DFT results

formula  space group  theory  result
thallium cerium sulfide Tl₄CeS₄  C2/m  hybrid DFT (HSE06)  theoretical bandgap 1.43 eV
La₄Te₂SeS  P2/m  hybrid DFT (HSE06)  theoretical bandgap 0.00 eV
GdTi6Sn4  R-3m  DFT (r2SCAN)  Gd 5d partial density of states at the Fermi level per eV per Gd atom 0.63; Gd 4f partial density of states at the Fermi level per eV per Gd atom 0.023; Ti 3d partial density of states at the Fermi level per eV per Ti atom 0.80; Sn 5s partial density of states at the Fermi level per eV per Sn atom 0.011; Sn 5p partial density of states at the Fermi level per eV per Sn atom 0.12
intermetallic Ca₄MgAg₅  P4/mmm  DFT (r2SCAN)  C_abs/V of a small sphere in water (400–700 nm) 41 μm²/μm³; C_abs/V of a small sphere in water (700–1350 nm) 5.0 μm²/μm³
cobalt iron sulfide Co₃FeS₄  P-43m  DFT (r2SCAN)  closest Fe–S contact distance 2.23 Å; closest Co–S contact distance 2.26 Å
intermetallic Ti₅GaAl₂  I4/mmm  DFT (r2SCAN)  plasma frequency ω_p 3.25 eV; rms band velocity at the Fermi level 2.70 ×10⁵ m/s; ρ_0λ product 13.4 ×10⁻¹⁶ Ω m²; smallest principal plasma frequency 2.51 eV; ω_p,max 3.57 eV; ρλ product along the best axis 10.9 ×10⁻¹⁶ Ω m²
scandium niobium carbide Sc₂Nb₂C₃  C2/m  DFT (r2SCAN)  compression modulus 165 GPa
intermetallic HfTa₂Ru  Immm  DFT (r2SCAN)  reflectance at 450 nm 59 %; reflectance at 550 nm 59 %; reflectance at 633 nm 58 %; reflectance at 650 nm 58 %